DFT results

Formula, Symmetry, Case, Theory, Remark, Result, experiment
Fe3O4, I41/amd, -, HSE06, -, maximum local spin moment 4.020 Bohr magnetons, "Fe3O4 (Fd-3m): ordered moment = 3.82 μB (single crystal, for Fe, 298 K, A (tetrahedral) site, 1.2% Ti, room temperature uncertain)"
Mn2YPN, Cmcm, -, LDA, -, DOS within ~0.2 eV of E_F 0.790 states/eV per atom; spin polarisation in the vicinity of the Fermi level 20.99 %; maximum local spin moment 2.004 Bohr magnetons, -
Mn2TiO6, P-31m, "(10-10) facet, 16.5 Å thick film", PET-OMat-S (machine-learned potential), not the ground state, E_surf 1.60 J/m², -
Zn3Pt4Mg, I4/mmm, "Cd incorporated on the Zn sublattice (CdZn) (next to 4 Mg and 8 Pt), 1 of 15 replaced", PBEsol, -, DOS within ~0.4 eV of E_F 0.235 states/eV per atom, -
Zn4HgS2Te3, Cm, "(010) facet, 8.3 Å thick film", PBEsol, -, E_surf 0.26 J/m², -
HfTi3P2, I4mm, -, PBEsol, -, C33 337.6 GPa; C44 90.11 GPa; isotropic Poisson ratio (VRH) 0.270; isotropic aggregate V_P 6.366 km/s; aggregate shear-wave velocity V_S 3.573 km/s; Θ_D (elastic) 479.9 K, -
GaAgSc2, P4/mmm, "(110) facet, 4.7 Å thick film", PBEsol, -, DOS within ~0.2 eV of E_F 1.299 states/eV per atom, -
Sc4P3Se, Pm-3m, -, HSE06, -, average volume per atom 18.9 Å3/atom, -